Calculated properties

Q: What does r²SCAN with HSE06 band edges give for As on B's site in quartz-type BAsO4 [P3121] (in the growth that favours it most) (remark: further charges may be stable)?
A: The formation energy at the VBM for charge state +2 is -3.60 eV, the formation energy at the VBM for charge state +1 is -0.70 eV and the formation energy at the VBM for charge state 0 is 2.17 eV.